Computed values

O3-NaCoO2 (R-3m, No. 166), -0.5% biaxial strain in the (0001) plane
functional: DFT-r2SCAN
out-of-plane strain normal to (0001): 0.342 %

2H-SnS2 (P-3m1), +1% biaxial strain in the (0001) plane
functional: PBE+D3(BJ)
remark: doubtful
out-of-plane strain normal to (0001): -0.754 %

L1₁-ordered PtCu, +2% biaxial strain in the (0001) plane
functional: DFT-PBEsol
out-of-plane strain normal to (0001): -1.656 %

trigonal Al2BP3 (P3m1, No. 156), -1.6% biaxial strain in the (0001) plane
functional: DFT-PBEsol
out-of-plane strain normal to (0001): 0.736 %

trigonal GaBP2 (P3m1, No. 156), +3% biaxial strain in the (0001) plane
functional: DFT-PBEsol
out-of-plane strain normal to (0001): -0.764 %

trigonal ScGaN2 (P3m1, No. 156), +1% biaxial strain in the (0001) plane
functional: DFT-PBEsol
out-of-plane strain normal to (0001): -1.306 %

wurtzite ZnO (P63mc), +1.2% biaxial strain in the (0001) plane
functional: DFT-PBEsol
out-of-plane strain normal to (0001): -1.259 %

2H-SiC (P63mc), -0.8% biaxial strain in the (0001) plane
functional: DFT-PBEsol
out-of-plane strain normal to (0001): 0.168 %

rhombohedral SnGeSSe (R3m, No. 160), +1.5% biaxial strain in the (0001) plane
functional: DFT-PBEsol
out-of-plane strain normal to (0001): -1.721 %

trigonal Zr2N2S (P-3m1, No. 164), +2% biaxial strain in the (0001) plane
functional: DFT-PBEsol
out-of-plane strain normal to (0001): -1.552 %

SrMg2N2 (P-3m1), +0.8% biaxial strain in the (0001) plane
functional: DFT-PBEsol
out-of-plane strain normal to (0001): -0.458 %

ZnGeN2 (R-3m), -0.5% biaxial strain in the (0001) plane
functional: DFT-PBEsol
out-of-plane strain normal to (0001): 0.225 %

AlN, -1% biaxial strain in the (0001) plane
functional: DFT-PBEsol
out-of-plane strain normal to (0001): 0.585 %

GaAlO3 (R3m), -0.5% biaxial strain in the (0001) plane
functional: PBE+D3(BJ)
out-of-plane strain normal to (0001): 1.101 %

rhombohedral ZnSiN2 (R3m, No. 160), +0.75% biaxial strain in the (0001) plane
functional: PBE+D3(BJ)
out-of-plane strain normal to (0001): -0.370 %

hexagonal LaCl3 (P63/m), -1.5% biaxial strain in the (0001) plane
functional: DFT-PBEsol
out-of-plane strain normal to (0001): 1.290 %